{"formula": "BeZnSi₂Sb₄", "sg": "I4̄, no. 82", "xc": "PET-MAD-S 1.6 (machine-learned potential)", "volume [Å³/atom]": 26.0}
{"formula": "CdZn₃SSe₃", "sg": "Cm, no. 8", "xc": "LDA", "volume [Å³/atom]": 22.7}
{"formula": "GaAl₄N₅", "sg": "R3m, no. 160", "xc": "r2SCAN", "volume [Å³/atom]": 10.6}
{"formula": "PbSnSeTe", "sg": "R3̄m, no. 166", "xc": "HISS", "calculated band gap [eV]": 0.42}
{"formula": "α-SrSiO₃", "xc": "HSE06", "lowest optical phonon at the zone centre (negative if imaginary) [cm⁻¹]": 86.39}
{"formula": "ZnSiO3", "sg": "R3c", "xc": "HSE06", "mean electron effective mass [m_e]": 0.34}
{"formula": "Fe2Rh4SnPb", "sg": "Cmmm", "xc": "PBEsol", "density of states within about 0.4 eV of the Fermi level [states/eV per atom]": 0.855, "spin polarisation near the Fermi level [%]": -59.97, "shear modulus (Hill average) [GPa]": 67.32, "Young's modulus (Hill average) [GPa]": 181.1, "highest zone-centre vibration of the computed cell [cm⁻¹]": 226.2, "largest spin moment on one atom [μB]": 3.130}
{"formula": "Sc₃InAl₂N₆", "sg": "P3m1, no. 156", "xc": "BLYP", "hole mass (harmonic mean over directions) [m_e]": 0.650}
{"formula": "PdPt2TeS4Se", "sg": "P1", "xc": "r²SCAN+rVV10", "remark": "doubtful: it includes the strain energy of another functional's geometry", "formation energy [eV/atom]": -0.41}
{"formula": "AgCuF₆", "sg": "R3̄, no. 148", "xc": "TASK", "largest spin moment on one atom [μB]": 0.957}
{"formula": "SrGaB₂O₆", "sg": "R3̄, no. 148", "xc": "r2SCAN", "lattice constant a [Å]": 4.856, "lattice constant c [Å]": 16.64, "density [g/cm³]": 4.032, "mean distance to the nearest neighbour [Å]": 1.545, "mean distance from O to its nearest neighbour [Å]": 1.367}
{"formula": "Sn₃N₄", "sg": "R3̄m, no. 166", "xc": "r2SCAN", "hole mass (harmonic mean over directions) [m_e]": 0.116}